We ran DFT-PBE on KYC₄ in C2/m and found that its shortest interatomic distance d_min is 1.261 Å.
When rocksalt ZrC in Fm3̄m is calculated with WC, the density of electronic states g(E) within roughly 0.2 eV on either side of the Fermi level is 0.156 states/eV per atom and the mean magnitude of the group velocity on the Fermi surface is 5.582 10⁵ m/s.
When the (112̄0) surface of HgTiN₂ in P3m1 (5.1 Å film) is calculated with DFT-PBE, the specific surface energy is 0.95 J m⁻².
When the (112̄0) surface of VNiF in R3m (5.2 Å film) is calculated with DFT-PBE, the work function Φ is 4.22 eV.
We ran DFT-r2SCAN on Sn₂SeO₃ in R3̄m and found that its density is 5.895 g/cm^3, its average nearest-neighbor distance ⟨d_NN⟩ is 2.203 Å, its unit cell dimension a is 6.855 Å, its c lattice constant is 15.13 Å and its average distance from Se to its 3 nearest neighbors is 2.653 Å.
When a neutral vacancy on the Mo sublattice (site 2 of 3) in WMo₃Te₈ in Pmm2 (24-atom cell) is calculated with rev-vdW-DF2 (remark: doubtful), the cell spin magnetic moment is 0.335 μ_B and the largest atomic spin magnetic moment is 0.064 μ_B.
We ran PBE+D3(BJ) on the (101̄0) surface of wurtzite BP (8.3 Å film) (remark: doubtful: it includes the strain energy of another functional's geometry) and found that its specific surface energy is 1.91 J m⁻².
When a sheet of WSSe in P3̄m1 (3 layers) is calculated with DFT (LDA) (remark: doubtful), the VBM depth below vacuum is 5.46 eV.
When the (100) surface of SnSi₂Ge₃ in I4̄m2 (8.1 Å film, hydrogen-capped) is calculated with DFT-PBE, the VBM depth below vacuum is 4.37 eV.
We ran PET-OMat-S (machine-learned potential) on Mn₃Sn in P6₃/mmc and found that its heat of formation is 0.08 eV per atom.
We ran PBE+D3 on a sheet of Al₂SeS in R3m (2 layers) (remark: doubtful) and found that its electron affinity is 4.11 eV.
When the (112̄0) surface of InGaSbAs in R3m (8.8 Å film) is calculated with RPBE (remark: doubtful: it includes the strain energy of another functional's geometry), the specific surface energy is 0.19 J m⁻².